Calculated properties

| compound | space group | method | remark | formation enthalpy [eV atom⁻¹] |
|---|---|---|---|---|
| LaCuAl2Ga | I4mm | r2SCAN | - | -0.60 |
| Mg4NbSO4 | I4/m | MACE-MPA-0 (machine-learned potential) | - | -1.99 |
| KTlH2F4 | I422 | MS1 | - | -1.90 |
| Zr2GaSb3 | P-4m2 | PBEsol | - | -0.65 |
| CsScTe2 | C2/c | HSE06 | - | -1.36 |
| lithium hexafluorotitanate | P-31m | SevenNet-0 (machine-learned potential) | - | -3.21 |
| Hf3C | Immm | PBEsol | - | -0.45 |
| ZrAgSn | I4mm | r2SCAN+D3(BJ)-ATM | - | -0.13 |
| LaTiC | Pmmn | r2SCAN | - | -0.53 |
| Cs2AgTlCl5F | I4mm | SevenNet-l3i5+D3(BJ) (machine-learned potential) | - | -1.49 |
| Ag4SnBi | F-43m | r2SCAN | - | 0.12 |
| Fe2RuCo3Ga6 | C2/m | r2SCAN+rVV10 | doubtful | -0.15 |
| BaB2SnO6 | R-3 | HSE06 | - | -2.53 |
| MgHgSe2 | Cm | LDA | - | -0.75 |
| ScInAlN3 | P3m1 | PET-OMat-S (machine-learned potential) | - | -0.88 |
| ordered MgZr0.5Ti0.5O3 | C2/m | SevenNet-0 (machine-learned potential) | - | -2.91 |
| Cd2SnS3 | Immm | r2SCAN | - | -0.62 |
| BaIrSnO6 | P312 | r2SCAN | not the ground state | -1.68 |
| Cs3Ta2BiO9 | P-3m1 | MACE-MPA-0 (machine-learned potential) | - | -2.08 |
| LaPtGe | I41md | vdW-DF-cx | doubtful: it includes the strain energy of another functional's geometry | -1.05 |
| SnSiC | Imm2 | PET-OMat-S (machine-learned potential) | - | 0.58 |
| Na2HOCl | P21/m | PBEsol | - | -1.56 |
| LaPtNiSn | R3m | HSE06 | - | -0.82 |
| Ta2TiNb3 | R-3m | r2SCAN | - | 0.12 |